First-principles data

According to LDA on r²SCAN+rVV10 geometries, a free-standing (011) slab of polar orthorhombic (Pca21) ZrO2 with 6 cation layers (polar c axis, OH⁻ groups added to the positive face and H⁺ ions to the negative face, 1 of each per 38 Å² surface cell) (remark: not checked against measurements) has a surface formation energy (mean of both faces, relative to the crystal and free H2O at 0 K) of 1.21 J/m^2, a relative energy ΔE taking the bulk m-phase (P21/c) and isolated H2O at 0 K as zero of 517.7 meV per cation and a bulk energy difference ΔE, parent phase minus monoclinic (P21/c) phase of 40.1 meV per cation.
According to r²SCAN+rVV10, H2O adsorbed on AlN(10-10), with one OH on each top Al and one H on each top N (coverage 1.08 per nm², intact) (remark: the surface is metastable, as it has a lower form) has a d_min(H···O) of O-H···O hydrogen bonds, adsorbate H to acceptor of 1.72 Å and a largest adsorption-induced change in O-H bond length of 0.027 Å.
According to PBEsol ΔSCF on r²SCAN+rVV10 geometries, an S atom (in a molecule with no bond to the surface; bonded to 3 F) of intact adsorbed SF4 on amorphous Al2O3 with 7.2 OH per nm² (coverage 0.90 per nm²) (remark: not checked against measurements; one small patch, and a learned potential made the glass; the surface is metastable, as it has a lower form; partly dissociated, with a bond stretched by over 18%; at best metastable, as a reacted form is lower; less sure, as electrons probably drifted into a level that the hole pulls down; a charge-transfer final state, so the main line may lie higher) has a ΔBE(S 2p3/2) vs. gas-phase SF4 (reference S bonded to 4 F) of -1.09 eV.
According to scalar-relativistic PBE0, the isolated neutral Be–F diatomic system (lowest electronic state found, relative to the separated-atom limit) (remark: not checked against measurements) has an energy relative to the separated atoms at R = 0.6 Å of 69.22 eV, an energy relative to the separated atoms at R = 0.7 Å of 35.60 eV, an energy relative to the separated atoms at R = 0.8 Å of 16.12 eV, an energy relative to the separated atoms at R = 0.9 Å of 5.175 eV, an energy relative to the separated atoms at R = 1 Å of -0.819 eV and an energy relative to the separated atoms at R = 1.1 Å of -3.964 eV.
At the HSE06 on r²SCAN geometries level, an O atom (bonded to 2 In, 1 Ga and 1 Zn; 2.96 Å from the defect) at an O vacancy holding one H (charge -1; as H on metal; the missing O was bonded to 2 In and 1 Zn; nearest metals Ga at 1.1 Å, Zn at 1.8 Å, Zn at 2.0 Å, In at 3.3 Å and Zn at 3.4 Å) in a-In–Ga–Zn–O with cation ratio In:Ga:Zn = 3:1:1 (remark: such values missed their lab check; a learned potential made the glass; it may ionize in a larger cell; metals trap two of the electrons, and in HSE06 such forms are almost never as stable as charge +1) shows a ¹⁷O quadrupolar coupling constant C_Q of -3.16 MHz.
According to harmonic transition-state theory on optB88-vdW//rev-vdW-DF2, the bond-breaking step Si2H6* → SiH3SiH2* + hydrogen adatom on molybdenum (110) with a preadsorbed (CH3)3CN density of 1.7 nm⁻² (slab cell with a surface area of 1.75 nm²) (remark: the same calculation in rev-vdW-DF2 missed its lab check on clean surfaces' barriers; an adsorbed state may be short-lived; only a state on top of the layer, and a chemisorbed one may have been missed; it may split as it lands; the saddle is mainly another motion than the bond's breaking) has a log10 of the forward rate coefficient in s⁻¹ at 200 °C of 11.1, a log10 of the forward rate coefficient in s⁻¹ at 300 °C of 11.2 and a log10 of the forward rate coefficient in s⁻¹ at 400 °C of 11.2.
According to RPBE//rev-vdW-DF2, CH3NCCH2 adsorbed on the (100) facet of RuAl with Al as the terminating layer (remark: the same calculation in rev-vdW-DF2 missed its lab check on binding energies) has a ΔG of adsorption at 200 °C and a pressure of 10 Pa, harmonic adsorbate model of -0.16 eV, a ΔG of adsorption at 300 °C and a pressure of 10 Pa, harmonic adsorbate model of 0.14 eV and a ΔG of adsorption at 400 °C and a pressure of 10 Pa, harmonic adsorbate model of 0.43 eV.
At the hybrid DFT (HSE06) level, substitutional aluminum (Al_Ga) with additional hydrogen near the a-HfO2/a-InGaZnO4 heterointerface (1.0 angstroms inside the InGaZnO4 (amorphous) from interface 1) (remark: one site in one model; not checked against measurements) shows a binding energy versus interstitial H 5.8 Å into amorphous InGaZnO4, positive if bound, p-type limit with EF at the a-InGaZnO4 VBM of 0.49 eV, a binding energy (positive if bound) relative to interstitial H 5.8 Å into the amorphous InGaZnO4, Fermi level at mid-gap of amorphous InGaZnO4 of 0.49 eV and a binding energy relative to interstitial H 5.8 Å into amorphous InGaZnO4, bound positive, Fermi level at the amorphous InGaZnO4 conduction band edge of 0.49 eV.
At the HSE06 (partly with r²SCAN force constants) + T-matrix and Boltzmann transport level, a substitutional Au impurity at the Ga site (Au_Ga) in GaN (q = +1, S = 3/2, without phonon–carrier scattering, orientational average) (remark: the same calculation in r2SCAN missed its lab check on dopants that give free carriers; the defect's scattering is probably a little low; leaves out scattering by the defect's spin or reorientation; from a small supercell, whose images affect the defect strongly) shows a phononic thermal conductivity at 300 K with 1 × 10¹⁷ defects per cubic centimeter of 237 W/m·K, a lattice component of the thermal conductivity at 300 K with 1 × 10¹⁸ defects per cm³ of 225 W/m·K, a κph (T = 300 K, n_def = 1 × 10¹⁹ cm⁻³) of 180 W/m·K, a κ_latt(300 K) at a defect concentration of 1×10²⁰ cm⁻³ of 88.6 W/m·K and a lattice thermal conductivity at 300 K for a defect concentration of 1 × 10²¹ cm⁻³ of 28.4 W/m·K.
According to scalar-relativistic r²SCAN, the isolated neutral Ne–Ag diatomic system (unrestricted formalism, lowest electronic state obtained) has a ⟨S^2⟩ at 1.8 Å separation of 0.75, a ⟨S^2⟩ at 2 Å separation of 0.75, a ⟨S^2⟩ at 2.2 Å separation of 0.75, a ⟨S^2⟩ at 2.4 Å separation of 0.75, a ⟨S^2⟩ at 2.6 Å separation of 0.75 and a ⟨S^2⟩ at 2.8 Å separation of 0.75.
According to PBE0-D3(BJ)//ωB97X-D3(BJ), SO2F⁻ formation by electron attachment to gas-phase SO2F2 with loss of a neutral fluorine atom (remark: not checked against measurements) has a thermochemical threshold at 0 K of 0.70 eV.
At the r²SCAN+rVV10 level, polar orthorhombic (Pca21) Hf0.5Zr0.5O2 with Mo on 12.5% of the cation sites and compensating vacancies on 6.25% of the cation sites (stress-free, one quasi-random Zr14Hf12Mo4O64 cell, uniform polarization reversal with oxygen crossing the cation planes, through Pbcm) (remark: this method missed its lab check; real films switch at far lower fields) shows an Ec (intrinsic, max. path slope, forward) of 21.5 MV/cm and an Ec,int from the path's maximum slope, backward direction of 21.5 MV/cm.